hexagonal gallium(III) nitride, Tc on the Ga site, net spin 1 μB at charge +1 and 0 μB at charge 0; DD-r²SCAN; ε(+1/0) − E<sub>v</sub> 2.63 eV; E<sub>c</sub> − ε(+1/0) 1.06 eV
monoclinic HfO<sub>2</sub> in P2<sub>1</sub>/c, W incorporated on the Hf sublattice (W<sub>Hf</sub>), net spin 1 μB at charge +1 and 2 μB at charge 0; DD-r²SCAN; ε(+1/0) − E<sub>v</sub> 3.77 eV; E<sub>c</sub> − ε(+1/0) 2.81 eV
4H-SiC, Rh at an interstitial site (Rh<sub>i</sub>), in its lowest form at each charge; DD-r²SCAN (remark: not checked against measurements); ε(0/-1) − E<sub>v</sub> 1.83 eV; ∂(ε(0/-1) − E<sub>VBM</sub>)/∂P -6 meV/GPa; pressure coefficient of the depth of the (0/-1) charge transition level below the conduction band edge 9 meV/GPa
N on S's site beside N on S's site across the layer in free-standing monolayer 2H-MoS2; r²SCAN+rVV10 with spin–orbit coupling (remark: such values missed their lab check); ε(0/-1) − E<sub>v</sub> 1.43 eV; E<sub>c</sub> − ε(0/-1) 0.29 eV; Fermi-level position of the 0/-1 charge-state transition, with the vacuum level as zero -4.69 eV; ε(-1/-2) − E<sub>v</sub> 1.87 eV; E<sub>c</sub> − ε(-1/-2) -0.15 eV; Fermi-level position of the -1/-2 charge-state transition, with the vacuum level as zero -4.25 eV
ZnInGaO4 in R3m, Ir on Zn's site; G0W0 from r²SCAN + r²SCAN relaxation energies (remark: spin-orbit coupling matters here, and is left out; less sure for a partly filled d or f shell; an unsure finite-size correction; the host's gap may be too narrow; not converged with the cell's size; not checked against measurements); ε(+3/+2) − E<sub>v</sub> 1.53 eV
AlSb, Si incorporated on the Al sublattice (Si<sub>Al</sub>); DD-RSH-CAM (remark: spin-orbit coupling matters here, and is left out; a charge may not be stable; this method missed its lab check); ε(+1/0) − E<sub>v</sub> 1.42 eV; E<sub>c</sub> − ε(+1/0) 0.37 eV; ε(0/-1) − E<sub>v</sub> 1.55 eV; E<sub>c</sub> − ε(0/-1) 0.24 eV
β-Si<sub>3</sub>N<sub>4</sub>, Ti at an interstitial site (Ti<sub>i</sub>), net spin 1 μB at charge -1 and 0 μB at charge -2; DFT (r2SCAN) (remark: one charge is never the lowest (negative U); this method missed its lab check); ε(-1/-2) − E<sub>v</sub> 4.01 eV; E<sub>c</sub> − ε(-1/-2) 0.98 eV
hexagonal La<sub>2</sub>O<sub>3</sub> in P-3m1, B incorporated on the O sublattice (B<sub>O</sub>), on the 1a site with 6 La + 6 O neighbours at a mean 2.94 Å; hybrid DFT (HSE06) (remark: r2SCAN misplaces the host's 4f levels; an unsure finite-size correction; the host's gap may be too narrow); ε(+5/+3) − E<sub>v</sub> 3.52 eV; E<sub>c</sub> − ε(+5/+3) 1.75 eV
an extra Mg atom in hydrogenated amorphous silicon nitride (SiN:H) with 20% H, mean over cells' lowest sites; r²SCAN+rVV10 on r²SCAN geometries (remark: not checked against measurements; the glass is a bond-switching model; the guest binds to a flaw of the glass in some cells; a charge between them is left out, as it didn't stay on the guest); ε(+2/0) − E<sub>v</sub> 1.54 eV
diamond cubic Si in Fd-3m, Fe on Si's site; hybrid DFT (HSE06) (remark: less sure for a partly filled d or f shell; this method missed its lab check); ε(0/-1) − E<sub>v</sub> 0.74 eV; E<sub>c</sub> − ε(0/-1) 0.40 eV
β-Ga<sub>2</sub>O<sub>3</sub>, Cu incorporated on the Ga sublattice (Cu<sub>Ga</sub>), on the Ga site with 6 O neighbours at a mean 2.00 Å, net spin 2 μB at charge 0 and 1 μB at charge -1; DD-r²SCAN; ε(0/-1) − E<sub>v</sub> 2.66 eV; E<sub>c</sub> − ε(0/-1) 2.88 eV
BN in F-43m, Ni on B's site, in its lowest form at each charge; DFT (r2SCAN) (remark: not checked against measurements); ε(0/-1) − E<sub>v</sub> 2.42 eV; ∂(ε(0/-1) − E<sub>VBM</sub>)/∂P 5 meV/GPa; pressure coefficient of the depth of the (0/-1) charge transition level below the conduction band edge -2 meV/GPa
α-As<sub>2</sub>Te<sub>3</sub>, C at an interstitial site (C<sub>i</sub>); G0W0 from r²SCAN + r²SCAN+rVV10 relaxation energies (remark: a charge may not be stable; a lower state may be missing; spin-orbit coupling matters here, and is left out; not converged with the cell's size; not checked against measurements); ε(+2/+1) − E<sub>v</sub> 0.33 eV
ZnTe, Ge incorporated on the Zn sublattice (Ge<sub>Zn</sub>); r²SCAN+rVV10 with HSE06 band edges (remark: spin-orbit coupling matters here, and is left out); ε(+2/+1) − E<sub>v</sub> 0.41 eV; E<sub>c</sub> − ε(+2/+1) 1.92 eV; ε(+1/0) − E<sub>v</sub> 0.86 eV; E<sub>c</sub> − ε(+1/0) 1.46 eV
bixbyite In<sub>2</sub>O<sub>3</sub> in Ia-3, oxygen divacancy (V<sub>O</sub>–V<sub>O</sub>), net spin 1 μB at charge +3 and 0 μB at charge +2, in a metastable form at charge +3; DD-r²SCAN (remark: one charge is never the lowest (negative U); the pair isn't bound at some charges); ε(+3/+2) − E<sub>v</sub> 1.80 eV; E<sub>c</sub> − ε(+3/+2) 1.72 eV
N interstitial impurity inside a free-standing trigonal-prismatic (2H) WS<sub>2</sub> monolayer; dielectric-dependent range-separated hybrid r²SCAN (remark: the same atoms are lower as another defect; such values missed their lab check); ε(+1/0) − E<sub>v</sub> 0.34 eV; E<sub>c</sub> − ε(+1/0) 2.58 eV; Fermi-level position of the +1/0 charge-state transition, with the vacuum level as zero -6.09 eV; ε(0/-1) − E<sub>v</sub> 2.06 eV; E<sub>c</sub> − ε(0/-1) 0.87 eV; Fermi-level position of the 0/-1 charge-state transition, with the vacuum level as zero -4.38 eV
HfZrO<sub>4</sub> in P2<sub>1</sub>, As incorporated on the O sublattice (As<sub>O</sub>), an ordered alloy, on the 2a site with 2 Zr + 1 Hf + 1 O neighbours at a mean 2.21 Å; G0W0 from r²SCAN + r²SCAN relaxation energies (remark: an unsure finite-size correction; the host's gap may be too narrow; not converged with the cell's size; not checked against measurements); ε(+7/+5) − E<sub>v</sub> 1.81 eV; ε(+5/+3) − E<sub>v</sub> 2.26 eV
GaSb, Si incorporated on the Ga sublattice (Si<sub>Ga</sub>); HSE06 + a hydrogenic model with r²SCAN's band mass (remark: an unsure finite-size correction; spin-orbit coupling matters here, and is left out; not converged with the cell's size; this method missed its lab check); ε(+1/0) − E<sub>v</sub> 0.88 eV; E<sub>c</sub> − ε(+1/0) 0.00 eV
Ta on W's site beside O on Se's site in free-standing monolayer 2H-WSe2; hybrid DFT (HSE06) (remark: depends on the cell's size; the carrier is lower when delocalised; such values missed their lab check); ε(+1/0) − E<sub>v</sub> -0.30 eV; E<sub>c</sub> − ε(+1/0) 2.38 eV; Fermi-level position of the +1/0 charge-state transition, with the vacuum level as zero -5.77 eV
interstitial O in amorphous In-Ga-Zn oxide (In:Ga:Zn = 2:1:1), at a site where it rests at charge 0 as a peroxide ion, with O bonded to In at 2.25 Å, In at 2.27 Å, In at 2.28 Å, and O bonded to In at 2.15 Å, In at 2.59 Å; hybrid DFT (HSE06) (remark: a learned potential made the glass; not checked against measurements, and a related check on crystals missed; one site in one model); ε(0/-2) − E<sub>v</sub> 1.23 eV
monoclinic ZrO2 in P21/c, interstitial K; DD-RSH-CAM (remark: a lower state may be missing; the carriers may be the host's own; this method missed its lab check); ε(+1/0) − E<sub>v</sub> 5.53 eV; E<sub>c</sub> − ε(+1/0) 0.76 eV
a vacancy of Mo beside a vacancy of Te in free-standing monolayer 2H-MoTe2; hybrid DFT (HSE06) (remark: such values missed their lab check); ε(+1/0) − E<sub>v</sub> 0.19 eV; E<sub>c</sub> − ε(+1/0) 1.38 eV; Fermi-level position of the +1/0 charge-state transition, with the vacuum level as zero -5.02 eV; ε(0/-1) − E<sub>v</sub> 0.76 eV; E<sub>c</sub> − ε(0/-1) 0.81 eV; Fermi-level position of the 0/-1 charge-state transition, with the vacuum level as zero -4.46 eV
quartz (SiO<sub>2</sub>) in P3<sub>2</sub>21, Te incorporated on the O sublattice (Te<sub>O</sub>), net spin 1 μB at charge +3 and 2 μB at charge +2; DD-r²SCAN (remark: it has rearranged away from the named sites; an unsure charge correction); ε(+3/+2) − E<sub>v</sub> 1.98 eV; E<sub>c</sub> − ε(+3/+2) 8.60 eV